First-principles data

Crystal, Symmetry, Theory, Formation energy from the elements [eV/atom]
SrMgPd2Cd, "I-4m2, tetragonal", TM, -0.41